DFT results

FeMo5Co in Amm2 | DFT-PBEsol (remark: doubtful: the cell and its end members may not have kept one structure) | energy of mixing from Fe6Co and Mo6Co in the I4/mmm structure: 96.16 meV/atom